Simulation summary

DFT (r2SCAN) run on Y6Ag5 [Immm] finished: colour CIELAB (L*) = 74, colour CIELAB (a*) = 3, colour CIELAB (b*) = 13, colour CIELAB (C*) = 13
DFT (r2SCAN) run on intermetallic Au₂CuGa [Amm2] finished: colour CIELAB (L*) = 86, colour CIELAB (a*) = 0.00, colour CIELAB (b*) = 8, colour CIELAB (C*) = 8
DFT (r2SCAN) run on intermetallic YCd₃ [Fm3̄m] finished: colour CIELAB (L*) = 81, colour CIELAB (a*) = 0.00, colour CIELAB (b*) = 0.00, colour CIELAB (C*) = 0.00
DFT (r2SCAN) run on intermetallic Y₄CuGa₃ [P4/mmm] finished: colour CIELAB (L*) = 79, colour CIELAB (a*) = 2, colour CIELAB (b*) = 2, colour CIELAB (C*) = 2
DFT (r2SCAN) run on tantalum silicide (Ta₃Si₂) [P4/mbm] finished: colour CIELAB (L*) = 79, colour CIELAB (a*) = -1, colour CIELAB (b*) = 6, colour CIELAB (C*) = 6
DFT (r2SCAN) run on RhZnSn [P4/nmm] finished: colour CIELAB (L*) = 66, colour CIELAB (a*) = 10, colour CIELAB (b*) = -5, colour CIELAB (C*) = 11
DFT (r2SCAN) run on intermetallic VFeRhIr [I4̄m2] finished: colour CIELAB (L*) = 84, colour CIELAB (a*) = -1, colour CIELAB (b*) = -2, colour CIELAB (C*) = 2
DFT (r2SCAN) run on intermetallic Ba₂CuAu₂ [C2/m] finished: colour CIELAB (L*) = 76, colour CIELAB (a*) = 1, colour CIELAB (b*) = 10, colour CIELAB (C*) = 10
DFT (r2SCAN) run on intermetallic ScMgCu₄Sn₂ [P4/mmm] finished: colour CIELAB (L*) = 84, colour CIELAB (a*) = -4, colour CIELAB (b*) = 3, colour CIELAB (C*) = 5
DFT (r2SCAN) run on intermetallic Sr₂PdPtSn₄ [Amm2] finished: colour CIELAB (L*) = 73, colour CIELAB (a*) = 1, colour CIELAB (b*) = -3, colour CIELAB (C*) = 3
DFT (r2SCAN) run on lanthanum copper hydride (LaCuH₄) [P2₁/m] finished: colour CIELAB (L*) = 68, colour CIELAB (a*) = 0.00, colour CIELAB (b*) = 11, colour CIELAB (C*) = 11
DFT (r2SCAN) run on scandium rhodium gold boride (Sc₂Rh₅AuB₂) [P4/mbm] finished: colour CIELAB (L*) = 80, colour CIELAB (a*) = -1, colour CIELAB (b*) = 6, colour CIELAB (C*) = 6
DFT (r2SCAN) run on hafnium zirconium antimonide (Hf₂ZrSb) [Cmcm] finished: colour CIELAB (L*) = 78, colour CIELAB (a*) = 2, colour CIELAB (b*) = 5, colour CIELAB (C*) = 5
DFT (r2SCAN) run on Ti₃N₂S [P6₃/mmc] finished: colour CIELAB (L*) = 88, colour CIELAB (a*) = 0.00, colour CIELAB (b*) = 13, colour CIELAB (C*) = 13
DFT (r2SCAN) run on intermetallic CaYAl [P6₃/mmc] finished: colour CIELAB (L*) = 78, colour CIELAB (a*) = 2, colour CIELAB (b*) = 10, colour CIELAB (C*) = 11
DFT (r2SCAN) run on Sc6AsP3S2 [C2/m] finished: colour CIELAB (L*) = 63, colour CIELAB (a*) = 0.00, colour CIELAB (b*) = -5, colour CIELAB (C*) = 5
DFT (r2SCAN) run on Eu2CdZn [P4/mmm] finished: colour CIELAB (L*) = 74, colour CIELAB (a*) = 4, colour CIELAB (b*) = -2, colour CIELAB (C*) = 5
DFT (r2SCAN) run on intermetallic LaAgGa₅ [P4/mmm] finished: colour CIELAB (L*) = 88, colour CIELAB (a*) = -2, colour CIELAB (b*) = 5, colour CIELAB (C*) = 5
DFT (r2SCAN) run on intermetallic Y₂Au₂Zn₃ [C2/m] finished: colour CIELAB (L*) = 81, colour CIELAB (a*) = 3, colour CIELAB (b*) = 7, colour CIELAB (C*) = 7
DFT (r2SCAN) run on Th₅AsS₄ [Immm] finished: colour CIELAB (L*) = 83, colour CIELAB (a*) = -3, colour CIELAB (b*) = 42, colour CIELAB (C*) = 42
DFT (r2SCAN) run on intermetallic Cu₂Ga [P6̄2m] finished: colour CIELAB (L*) = 80, colour CIELAB (a*) = 2, colour CIELAB (b*) = -5, colour CIELAB (C*) = 5
DFT (r2SCAN) run on intermetallic Ti₅Ru₄Cu [P4/mmm] finished: colour CIELAB (L*) = 80, colour CIELAB (a*) = 2, colour CIELAB (b*) = -2, colour CIELAB (C*) = 3
DFT (r2SCAN) run on La4MgZn2 [R-3m] finished: colour CIELAB (L*) = 82, colour CIELAB (a*) = -1, colour CIELAB (b*) = -1, colour CIELAB (C*) = 1
DFT (r2SCAN) run on intermetallic Nb₂Zn₃Al₃ [Pmmm] finished: colour CIELAB (L*) = 74, colour CIELAB (a*) = 0.00, colour CIELAB (b*) = 1, colour CIELAB (C*) = 1